Calculations on S on Si's site next to Sn on Si's site in diamond cubic Si (space group Fd-3m) (charge +1, spin 1/2, about C3v symmetry, nucleus: Si with 3 Si at 2.34 to 2.35 Å and 1 S at 2.41 Å, with the most spin, mean of 3 alike) with r2SCAN on HSE06 geometries (remark: probably depends on the cell's size; the isotropic part lacks core polarization) yield a ²⁹Si isotropic hyperfine coupling constant of -39.9 MHz and an anisotropic HF interaction constant b for ²⁹Si (defined by A∥ = a + 2b) of -13.1 MHz. Calculations on the reaction HCl(g) → HCl(surface, split or whole) on α-quartz SiO2(10-10) with 7.6 vicinal silanols per nm², after adsorbing 1.5 HCl per nm² (1.31 nm² cell) with HSE06//r2SCAN+rVV10 (remark: not checked against measurements) yield a mean reaction energy between zero coverage and this coverage of -0.20 eV and a mean reaction energy between 0.8 nm⁻² and this coverage of -0.18 eV. Calculations on an In atom (bonded to 5 O; 2.68 Å from the defect) at interstitial H (charge -1; as H on metal; nearest metals Zn at 1.7 Å, In at 1.9 Å, In at 2.7 Å, In at 3.3 Å and Ga at 3.3 Å) in a-In–Ga–Zn–O with cation ratio In:Ga:Zn = 5:1:3 with DFT-r2SCAN (remark: such values missed their lab check, which had only other elements; a learned potential made the glass; usually not the lowest form at this charge) yield an indium-115 quadrupolar coupling C_Q of 266 MHz and an asymmetry parameter of the nuclear quadrupole interaction of 0.59. Calculations on Na migration by the vacancy mechanism in ZrC (space group Fm-3m) (on Zr's site, paired with a vacancy of Zr) with optB86b-vdW on r2SCAN geometries (remark: not checked against measurements; activation energies built on it missed their lab check) yield an activation energy for migration in three dimensions of 5.61 eV and a highest saddle-point energy for solute jumps, relative to the most stable solute–vacancy pair of 4.94 eV. Calculations on the recoil ejection of GaBr from the surface of a-InGaZnO4 with OH (reconstructed), OH → Br at 5.2 nm⁻² (kick along the outward normal to the group GaBr as a whole with ligands that it shared with its neighbours, which has 4 Ga-O and 1 Br-In bonds to the surface and whose Ga lies 2.33 Å below the highest atom, 1.16 nm² cell at 0 K) with r2SCAN+rVV10 on r2SCAN geometries (remark: not checked against measurements; a learned potential made the glass) yield an unrelaxed removal energy of neutral GaBr (all atoms fixed) of 9.84 eV. With HSE06 ΔSCF on r2SCAN geometries, we obtain for a Ga atom (neighbours O at 1.83, 1.84, 1.89 and 1.90 Å; nearest metal Zn at 2.78 Å; 2.92 Å from the defect) at an O vacancy (charge +2; the missing O was bonded to 1 Ga and 2 Zn; nearest metals Zn at 1.8 Å, Zn at 1.8 Å, Ga at 2.9 Å, Zn at 3.1 Å and Zn at 3.5 Å) in amorphous GaZnO_x (Ga/Zn = 1/5) (remark: not checked against measurements; a learned potential made the glass; without the cell's charged background, about 0.2 eV higher per unit of positive charge) a Ga 2p core-level binding energy shift relative to the Ga average in the defect-free film of 0.61 eV. With HSE06-D3(BJ)//r2SCAN+rVV10, we obtain for the reaction O-Zr(C5H5)(NMe2)2* + H2O → O-Zr(C5H5)(NMe2)(OH)* + HNMe2 (co-reactant's ligand exchange; following O-H* + ZrCp(NMe2)3 → O-Zr(C5H5)(NMe2)2* + HNMe2; the grafted Zr is bonded to one O and one OH of the surface) on hydroxylated hexagonal La2O3(0001), with 10.0 OH per nm² (1.20 nm² cell) (remark: not checked against measurements) a precursor-state adsorption energy before reaction (negative = bound) of -0.86 eV, a reaction energy from separated reactants to separated products of -0.84 eV, an E(adsorbed products) − E(separated reactants), before desorption of -0.95 eV and a product desorption energy of 0.11 eV. With rev-vdW-DF2, we obtain for the band of the antisymmetric C-H stretch of CH3 bonded to N (the 2nd highest in wavenumber of 3 such; 3 modes per cell) at the reacting site after the step Si-H* + Hf(NMe2)4 → Si-Hf(NMe2)3* + HNMe2 on H-passivated 4H-SiC(0001) with one H per top-layer Si atom (1.0 nm² cell) (remark: the product may have lower forms) an intensity-weighted mean harmonic frequency of 2992 cm⁻¹. Calculations on a surface Ge atom (bonded to 3 Ge, and to Si of the adsorbate; level with the adsorbate-free surface's top heavy atom) beside the adsorbed product of the step Ge-H* + SiCl4 → Ge-SiCl3* + HCl on Ge(100)-(2×1), with one H on each dimer atom (coverage 0.78 per nm²) with HSE06 ΔSCF on r2SCAN+rVV10 geometries (remark: its lab check passed, but had no case like this; a 3p hole stands in for the 3d one; the product may have lower forms) yield a Ge 3d5/2 core-level binding energy (CLBE, from the surface's pre-adsorption vacuum level, aligned to one measured peak) of 33.83 eV and a ΔE_B(Ge 3d5/2) relative to the substrate line of 0.13 eV. With r2SCAN+rVV10, we obtain for a lone Co atom adsorbed on Ni(111) with both in-plane lattice constants expanded by 1.5% (remark: not checked against measurements) an adatom migration barrier for hopping in the most favourable direction of 0.074 eV. Calculations on an O atom (bonded to 2 In and 1 Ga; 2.30 Å from the defect) at interstitial H (charge +1; as a hydroxyl; nearest metals In at 2.4 Å, In at 2.4 Å, In at 3.0 Å, Ga at 3.1 Å and Ga at 3.1 Å) in amorphous InGaO_x (In/Ga = 2/1) with DFT-r2SCAN (remark: not checked against measurements; a learned potential made the glass; without the cell's charged background, about 0.2 eV higher per unit of positive charge; with the core hole its sign may differ) yield an initial-state chemical shift of the O 1s binding energy from its mean in the defect-free film of -0.24 eV and an O 1s binding energy shift in the initial-state approximation, relative to the same atom without the defect of 0.02 eV. Calculations on t-phase HfO2 (P42/nmc) with 3.12% Be (cation-site basis) and 1.56% compensating O vacancies (O-site basis) (clamped to the polar phase's (001) plane at -2% biaxial strain, in its own lowest orientation, one quasi-random Hf31BeO63 cell) with r2SCAN+rVV10 (remark: this method missed its lab check; the tetragonal cell is distorted, and is tetragonal only on average) yield a total energy difference with respect to the Pca2_1 ferroelectric film of 22.1 meV per formula unit. Calculations on an In atom (bonded to 5 O at 2.08 to 2.25 Å) in amorphous In-Ga-Zn oxide (In:Ga:Zn = 10:1:1) (defect-free, quenched sample 5) with DFT-r2SCAN (remark: such values missed their lab check, which had only other elements; a learned potential made the glass) yield an indium-115 quadrupolar coupling C_Q of 302 MHz and an asymmetry parameter of the nuclear quadrupole interaction of 0.27. With r2SCAN+rVV10, we obtain for a bilayer of GaSe-type GaInS2 (S-Ga-In-S from the bottom) on SnSe2 with its upper layer shifted 7/12 of the cell's long diagonal from AbC CaaC stacking (sites lettered from the bottom, anions in capitals, strained to a common lattice, AbC AbbA is at 1/3) (remark: not checked against measurements) an energy relative to AbC AbbA stacking of 10.15 meV per unit cell, a perpendicular distance between facing atomic planes of neighbouring layers of 3.235 Å and an out-of-plane potential difference (top minus bottom, in vacuum) of -317.0 mV. With r2SCAN-D4/SMD//B3LYP-D4, we obtain for the aqueous cleavage of the Si-N bond of Si(OSiH3)(NH2)2-NHSiH3 (a cluster model of silicon oxynitride) by OH⁻ with N(CH3)4⁺ (3 further explicit waters, etchant at 1 mol/L, its parts already together, an alternative to the lowest path found, associative path) (remark: this method missed its lab check; ωB97M-V's Si-N barriers are far below those from measured etch rates) a Gibbs energy of activation at 25 °C taken as the largest increase from the reactants or any preceding minimum of 52.4 kJ mol⁻¹. Calculations on a single Y adatom on the Rh(110) surface with DFT-PBEsol yield a shortest interatomic distance to Rh at the top of the lowest hopping barrier of 2.50 Å, a height h at the TS of the most favorable hop, above the top atom of the clean surface of 1.50 Å, a net Bader charge at the saddle point of the lowest-energy hopping path of 1.42 e and a magnitude of the adatom's Hirshfeld spin moment at the transition state of the lowest-barrier hop of 0.00 μB. With HSE06 ΔSCF on r2SCAN+rVV10 geometries, we obtain for a surface Ga atom (bonded to 3 O, and to C of the adsorbate; 0.2 Å below the adsorbate-free surface's top heavy atom) beside reacted hexafluorobutadiene (split into F (on Ga) and C4F5 (on Ga and O)) on pristine β-Ga2O3(010) (coverage 0.73 per nm²) (remark: its lab check passed, but had no case like this; the surface is metastable, as it has a lower form; its calibration, in a metal, may not carry over; other products may be lower) a Ga 2p3/2 core-level binding energy (CLBE, from the surface's pre-adsorption vacuum level, aligned to one measured peak) of 1122.85 eV. Calculations on interstitial Zn in Al8SbAs7 (space group No. 216) (an ordered alloy) with DD-RSH-CAM (remark: a lower state may be missing; this method missed its lab check on levels) yield a zero-phonon line energy E_ZPL for capture of a hole by the defect with charge +1 of 1.03 eV, a lattice relaxation energy for hole capture by the +1 charge state of 0.48 eV, a free-to-bound emission peak (radiative hole capture, initial q = +1) of 0.55 eV and a PL FWHM (300 K, hole capture, initial charge +1) of 0.38 eV. Calculations on B_i diffusion in WC (space group No. 187) (on the way B takes a site of C and pushes that atom out) with DFT-r2SCAN (remark: not checked against measurements; a lower path may have been missed) yield a migration energy for three-dimensional diffusion excluding zero-point energy of 5.44 eV and a ZPE-corrected migration barrier for 3D diffusion of 5.42 eV. Calculations on a Si atom (bonded to 4 O at 1.57 to 1.82 Å; 2.7 Å from the defect's centre; 5.3 Å into the amorphous SiO2 from the interface) at an O vacancy (charge +2; 4.3 Å into the amorphous SiO2 from the interface) in a stack of GaN(1-100) with an overlayer of SiO2 with PBEsol ΔSCF on HSE06 geometries (remark: atoms' shifts narrowly missed their lab check; one small model of the interface; the frozen core made Si's shifts 12% too large in test molecules; not converged with the cell's size) yield a Si 2p CLS vs. mean BE inside defect-free a-SiO2 of 2.02 eV and a Si 2p initial-state shift with respect to the average binding energy in the interior of the amorphous SiO2 without the defect of 2.12 eV. With DFT-PBEsol, we obtain for the band of the O-H stretch of weakly hydrogen-bonded OH bonded to two Al (one mode per cell) at the reacting site after the step O-H* + MoOCl4 → O-MoOCl3* + HCl on hydroxylated α-Al2O3(0001) slab bearing 15.3 bridging OH per square nanometer of surface (1.4 nm² cell) (remark: not checked against measurements; the product may have lower forms; rough, from few k-points) an IR band intensity per simulation cell (sum over both field directions parallel to the surface) of 94 km/mol. Calculations on an O atom (bonded to 2 Ga and 2 Zn; 2.78 Å from the defect) at an O vacancy (charge 0; the missing O was bonded to 1 In and 2 Ga; nearest metals Ga at 1.8 Å, In at 1.8 Å, Ga at 2.8 Å, Ga at 3.3 Å and Zn at 3.3 Å) in a-In–Ga–Zn–O with cation ratio In:Ga:Zn = 1:3:2 with HSE06 on r2SCAN geometries (remark: such values missed their lab check; a learned potential made the glass) yield a ¹⁷O quadrupole coupling constant (C_Q) of 2.84 MHz. Calculations on an N vacancy with 2 H atoms added near the interface between Si3N4 and the polar faces of Al0.25Ga0.75N (1.2 Å into the amorphous Si3N4 from interface 1, the metal face, (0001), of Al0.25Ga0.75N against Si3N4) with HISS (remark: one site in one model; not checked against measurements) yield a total binding energy with respect to 2 isolated H atoms (positive = stable), with the charge state held at +2 of 5.80 eV, a total binding energy with respect to 2 isolated H atoms (positive = stable), with the charge state held at +1 of 5.68 eV, a total binding energy with respect to 2 isolated H atoms (positive = stable), with the charge state held at 0 of 4.55 eV, a total binding energy with respect to 2 isolated H atoms (positive = stable), with the charge state held at -1 of 4.59 eV, a binding energy relative to 2 free H atoms (positive if bound), Fermi level at mid-gap of Al0.25Ga0.75N of 5.68 eV and an E_bind (positive = bound) referenced to 2 H atoms in vacuum, E_F = E_C of Al0.25Ga0.75N of 4.59 eV. With DFT-HSE06, we obtain for hydrogen interstitial in a-SnO2 (remark: a learned potential made the glass; not checked against measurements) a standard deviation among sites of the lowest single-hop oxygen-to-oxygen proton hopping barrier, charge state +1 of 0.31 eV. With G0W0@ωB97X-D3(BJ)//ωB97X-D3(BJ), we obtain for gaseous Cu(hfac)2 (name: bis(hexafluoroacetylacetonato)copper) (remark: not checked against measurements) a binding energy of occupied level 37 counted down from the HOMO, degenerate levels counted once of 18.4 eV, a binding energy of occupied level 38 counted down from the HOMO, degenerate levels counted once of 18.5 eV, a binding energy of occupied level 39 counted down from the HOMO, degenerate levels counted once of 18.6 eV, a binding energy of occupied level 40 counted down from the HOMO, degenerate levels counted once of 18.8 eV, a binding energy of occupied level 41 counted down from the HOMO, degenerate levels counted once of 19.0 eV and a binding energy of occupied level 42 counted down from the HOMO, degenerate levels counted once of 19.0 eV. With r2SCAN+rVV10, we obtain for the reaction B(C2H5)3(g) + NH2* → NH(B(C2H5)2)* + C2H6(g) (exchange with a surface group; the two bonds swap partners) at a surface Ga atom on H-passivated GaN(0001), except at the reaction site (H on three top atoms in four, a neighbouring Ga bears H, 1.05 nm² cell) (remark: not checked against measurements; the surface rearranged as it relaxed) an activation barrier from an intermediate of 1.64 eV, an E_TS − E(separated reactants) of -0.35 eV and an activation energy of the reverse reaction starting from the adsorbed products of 1.19 eV. With DFT-HSE06, we obtain for interstitial H in amorphous In-Sn-Zn oxide (In:Sn:Zn = 4:1:1) (150-atom sample no. 5, Fermi level at the conduction band minimum, against ½H2) (remark: a learned potential made the glass; the activation energy is too high, to judge by measurements on In-Ga-Zn oxides) a formation energy of the most stable site plus percolation barrier for migration, charge +1 of -0.28 eV. With G0W0@ωB97X-D3(BJ)//ωB97X-D3(BJ), we obtain for gaseous InCl(NEtMe) (name: chloro(ethylmethylamido)indium) (remark: not checked against measurements) a binding energy of occupied level 1 counted down from the HOMO, degenerate levels counted once of 8.5 eV, a binding energy of occupied level 2 counted down from the HOMO, degenerate levels counted once of 9.8 eV, a binding energy of occupied level 3 counted down from the HOMO, degenerate levels counted once of 10.0 eV, a binding energy of occupied level 4 counted down from the HOMO, degenerate levels counted once of 10.2 eV, a binding energy of occupied level 5 counted down from the HOMO, degenerate levels counted once of 10.4 eV and a binding energy of occupied level 6 counted down from the HOMO, degenerate levels counted once of 10.7 eV. With DFT-HSE06, we obtain for substitutional Mn on the Ti site in macedonite (PbTiO3) (remark: a charge may not be stable; this method missed its lab check) a lower limit of the stable charge states of -3 e. With HSE06 on r2SCAN geometries, we obtain for Cl-doped CdTe (F-43m, 4.5×10²⁰ cm⁻³, 3.12% of Te sites substituted) (periodic array of neutral dopants, at the undoped r2SCAN+rVV10 lattice, no spin-orbit coupling) (remark: not checked against measurements; the Fermi level is uncertain; the sampled k-points may miss some valleys) an E_F − E_CBM of 0.993 eV. Calculations on an In atom (bonded to 6 O; 2.81 Å from the defect) at interstitial H (charge +1; as a hydroxyl; nearest metals In at 2.4 Å, In at 2.6 Å, Zn at 2.8 Å, In at 2.8 Å and In at 2.8 Å) in amorphous InZnO_x (In/Zn = 5/1) with DFT-r2SCAN (remark: not checked against measurements; a learned potential made the glass; without the cell's charged background, about 0.2 eV higher per unit of positive charge; with the core hole its sign may differ) yield an initial-state chemical shift of the In 1s binding energy from its mean in the defect-free film of 0.17 eV and an In 1s binding energy shift in the initial-state approximation, relative to the same atom without the defect of 0.12 eV. With DFT-HSE06, we obtain for a Si dangling bond (backed by one Ge, one O and one Si) with added H near the interface of SiO2 on Si0.5Ge0.5(001) strained to Si (0.7 Å into the Si0.5Ge0.5 from interface 2) (remark: one site in one model; shallow levels aren't counted; a lower structure may be missing) a q (E_VBM ≤ E_F ≤ E_CBM, Si0.5Ge0.5) of 0.00 e.